DFT results

Nb₃TiCN₃(112̄0) surface [R3m, no. 160], film thickness 7.7 Å by GGA-PBEsol -> DOS near EF (about ±0.2 eV) 0.414 states/eV per atom
Cu₂I₄BrCl [Pm, no. 6] by GGA-PBEsol -> bulk modulus B0 18 GPa
AlMnTlF₆ [P312, no. 149], neutral interstitial oxygen, 27-atom supercell, referenced to the pure elements by HSE (remark: doubtful: it includes the strain energy of another functional's geometry) -> E_form 2.08 eV
AlCuIrNb [F4̄3m, no. 216] by LAK (remark: doubtful: it includes the strain energy of another functional's geometry) -> formation energy -0.59 eV/atom
Ga₂Zr(010) surface [Cmmm, no. 65], film thickness 19.2 Å by r²SCAN -> mean nearest-neighbour (NN) spacing 2.776 angstrom, geometric slab thickness excluding atomic radii 17.35 angstrom, shortest interatomic distance 2.715 angstrom
Bi₂AlIn [I4̄2d, no. 122] by GGA-PBEsol -> average volume per atom 34.8 A^3/atom
Ge₂C(110) surface [I4₁/amd, no. 141], film thickness 3.7 Å by HISS -> work function Φ 5.01 eV
ZrSc₄ [I4/m, no. 87] by PET-OMAD-S (machine-learned potential) -> formation energy 0.02 eV/atom
GaAl2PSb2 [Imm2] by GW (G₀W₀@r²SCAN) -> theoretical VBM–CBM gap 1.24 eV
Bi₂CaS₄ [R3̄m, no. 166], freestanding sheet, 2-layer slab by vdW-DF2 -> valence band maximum below the vacuum level 6.66 eV
Bi₃O₅ [P1̄, no. 2], arsenic substituting for bismuth (site 1 of 4), substituted fraction x = 1/12 by HSE -> average distance from the impurity site to the 6 nearest atoms 1.849 angstrom, relative change in mean atomic volume -6.368 %
Mo₃Nb₂Ta [P4/mmm, no. 123], vanadium substituting for niobium, substituted fraction x = 1/8 by GAM -> DOS near EF (about ±0.4 eV) 0.836 states/eV per atom
HgCaO₂(112̄0) surface [P6₃/mmc, no. 194], film thickness 5.3 Å by HISS (remark: doubtful: it includes the strain energy of another functional's geometry) -> E_surf 0.65 J/m²
AlZnNO [Pmc2₁, no. 26], arsenic substituting for oxygen, substituted fraction x = 1/8 by DD-RSH-CAM -> theoretical highest occupied to lowest unoccupied eigenvalue gap 1.840 eV, total spin magnetic moment of the cell 1 Bohr magnetons, largest single-site spin moment (m_max) 0.346 Bohr magnetons
Ga₃Lu₅O [Fmmm, no. 69], neutral missing gallium atom (9-fold site), 36 atoms per supercell by GGA-PBEsol -> DOS near EF (about ±0.4 eV) 0.611 states/eV per atom
Pt₁₄CrMo [P4/mmm, no. 123], neutral missing platinum atom (site 2 of 5), 32 atoms per supercell by r²SCAN+rVV10 -> DOS near EF (about ±0.4 eV) 1.050 states/eV per atom, spin polarization around the Fermi energy 14.57 %, total spin magnetic moment of the cell 5.454 Bohr magnetons, largest single-site spin moment (m_max) 3.086 Bohr magnetons
Sc₄SbP₂S [Cmmm, no. 65] by LDA (remark: doubtful: it includes the strain energy of another functional's geometry) -> ΔE_mix vs. Cmmm Sc₄Sb₃S and Cmmm Sc₄P₃S 49.47 meV atom⁻¹
PdPtZrMg(110) surface [F4̄3m, no. 216], film thickness 11.4 Å by r²SCAN+D3(BJ)+SOC (remark: doubtful) -> DOS near EF (about ±0.2 eV) 0.596 states/eV per atom
Sn₃Ga₂Sr₃ [P2₁/m, no. 11], indium substituting for tin (9-fold site), substituted fraction x = 1/12 by HSE -> theoretical highest occupied to lowest unoccupied eigenvalue gap 0.000 eV
Cd₄S₃Te [Cm, no. 8], bromine substituting for tellurium, substituted fraction x = 1/4 by r²SCAN -> theoretical maximum gap around the Fermi energy 0.605 eV, theoretical highest occupied to lowest unoccupied eigenvalue gap 0.000 eV
CdBa₂B₂O₆, (100) slab, thickness ≈ 8 Å, Sr substituted for the outermost Ba by r²SCAN -> valence band maximum below the vacuum level 4.89 eV
ZrPtNi4 [F-43m] by EAM (force field) -> polycrystalline P-wave velocity 4.995 km/s, transverse sound velocity vt of the polycrystalline aggregate 2.481 km/s, Debye temperature ΘD from the average sound velocity 355.5 K
Hg₃CdS₂SeTe [Amm2, no. 38] by GGA-PBEsol -> ΔE_mix vs. Amm2 Cd₄S₂SeTe and Amm2 Hg₄S₂SeTe 8.260 meV atom⁻¹
AgAuMg₂(110) surface [Fm3̄m, no. 225], film thickness 11.5 Å by HSE -> theoretical VBM–CBM gap 0.00 eV
Cu₅PtCo₃ [Fmm2, no. 42] by EAM (force field) -> modulus of rigidity (Hill average) 58.86 GPa, aggregate Young's modulus Y (VRH) 156.9 GPa, maximum phonon frequency at Γ (simulation cell) 264.2 cm-1, ΔE_mix vs. I4/mmm Co₄Cu₅ and I4/mmm Pt₄Cu₅ -11.31 meV atom⁻¹, Hill-averaged Poisson ratio 0.333, polycrystalline P-wave velocity 4.623 km/s
TaHfSe₃Te [P3m1, no. 156], antimony substituting for tellurium, substituted fraction x = 1/4 by HSE06+D3(BJ) (remark: doubtful: it includes the strain energy of another functional's geometry) -> substitutional energy 0.96 eV
V₃WSe₈ [Cm, no. 8] by HSE06+D3(BJ) -> largest single-site spin moment (m_max) 1.398 Bohr magnetons
Au₂Ca₂Ba [Cmc2₁, no. 36], rubidium substituting for barium, substituted fraction x = 1/6 by PET-OMAD-S (machine-learned potential) -> substitutional energy 0.85 eV
langasite Ba₃Fe₃Si₂TaO₁₄, neutral missing barium atom, 46-atom supercell, referenced to the pure elements by r²SCAN+rVV10 (remark: not the ground state) -> E_form 9.60 eV
Zn₂EuSiGe [Cmcm, no. 63] by mBEEF (remark: doubtful: it includes the strain energy of another functional's geometry) -> ΔE_mix vs. I4/mmm EuZn₂Si₂ and I4/mmm EuZn₂Ge₂ 9.146 meV atom⁻¹
AgGaTe2 [I-42d], Au substituting for Ag, 1 in 8 by LDA (remark: doubtful: it includes the strain energy of another functional's geometry) -> substitutional energy 0.15 eV
β′-molybdic anhydride [P2₁/c, no. 14], aluminum substituting for molybdenum (site 2 of 2), substituted fraction x = 1/8 by GGA-PBEsol (remark: doubtful: the cell isn't fully relaxed) -> total spin magnetic moment of the cell 3 Bohr magnetons, largest single-site spin moment (m_max) 0.909 Bohr magnetons